First-principles data

With PET-MAD-S 1.6 (machine-learned potential), we obtain for orthorhombic Al3WN2 in Imm2, No. 44 (remark: doubtful: it relaxed to a cell whose proportions differ from the given one's by over 8%) a modulus of rigidity (Hill average) of 88.51 GPa, a Young's modulus (Voigt–Reuss–Hill average) of 230.1 GPa, a Poisson's ratio from the Hill-averaged bulk and shear moduli of 0.300, a longitudinal sound speed in the polycrystalline material of 6.502 km/s, an isotropic aggregate V_S of 3.478 km/s and a θ_D from elastic constants of 518.9 K.

Calculations on orthorhombic Al3As2Sb in C222, No. 21 with SevenNet-l3i5 (machine-learned potential) yield a modulus of rigidity (Hill average) of 26.38 GPa, a Young's modulus (Voigt–Reuss–Hill average) of 69.06 GPa, a highest zone-center phonon frequency of the computed cell of 343.3 cm^-1, a relative energy vs. I-4m2 ordering of 4.681 meV per atom, a Poisson's ratio from the Hill-averaged bulk and shear moduli of 0.309 and a H_V (empirical estimate) of 3.983 GPa.

Calculations on tetragonal ScPO4 in I-4, No. 82 with LDA yield a modulus of rigidity (Hill average) of 16.21 GPa, a Young's modulus (Voigt–Reuss–Hill average) of 46.09 GPa, a second-order elastic constant C11 of 123.2 GPa, a second-order elastic constant C12 of 78.53 GPa and a second-order elastic constant C13 of 91.05 GPa.

With PET-OMat-S (machine-learned potential), we obtain for ZrTi2TaSi8 in C222 a modulus of rigidity (Hill average) of 102.1 GPa, a Young's modulus (Voigt–Reuss–Hill average) of 246.8 GPa, a Poisson's ratio from the Hill-averaged bulk and shear moduli of 0.208, a longitudinal sound speed in the polycrystalline material of 7.111 km/s, an isotropic aggregate V_S of 4.316 km/s and a θ_D from elastic constants of 576.3 K.

With PET-OMAD-S (machine-learned potential), we obtain for trigonal Pb5C4Ge in P3m1, No. 156 a modulus of rigidity (Hill average) of 24.80 GPa, a Young's modulus (Voigt–Reuss–Hill average) of 66.79 GPa, a second-order elastic constant C11 of 113.8 GPa, a second-order elastic constant C12 of 54.65 GPa, a second-order elastic constant C13 of 51.37 GPa and a second-order elastic constant C33 of 110.4 GPa.

Calculations on rhombohedral Al3Ga4N3As4 in R3m, No. 160 with PET-MAD-S 1.6 (machine-learned potential) yield a modulus of rigidity (Hill average) of 46.31 GPa, a Young's modulus (Voigt–Reuss–Hill average) of 119.3 GPa, a second-order elastic constant C11 of 145.1 GPa, a second-order elastic constant C12 of 59.31 GPa, a second-order elastic constant C13 of 57.43 GPa and a second-order elastic constant C33 of 215.8 GPa.

With PBE+U, we obtain for cubic SnZn6O8 in Fm-3m, No. 225 a modulus of rigidity (Hill average) of 59.62 GPa, a Young's modulus (Voigt–Reuss–Hill average) of 156.0 GPa, a second-order elastic constant C11 of 196.2 GPa, a second-order elastic constant C12 of 105.9 GPa and a second-order elastic constant C44 of 71.80 GPa.

With PET-OMat-S (machine-learned potential), we obtain for rhombohedral Ga5P3As2 in R3m, No. 160 a modulus of rigidity (Hill average) of 43.89 GPa, a Young's modulus (Voigt–Reuss–Hill average) of 108.4 GPa, a second-order elastic constant C11 of 133.3 GPa, a second-order elastic constant C12 of 39.66 GPa, a second-order elastic constant C13 of 30.76 GPa and a second-order elastic constant C33 of 145.5 GPa.